Computed values

We ran PBE+D3 on a (0001) slab of ilmenite cadmium metastannate [R3̄, No. 148] (10.0 Å film) (remark: doubtful: it includes the strain energy of another functional's geometry) and found that its surface energy γ is 0.88 J m⁻².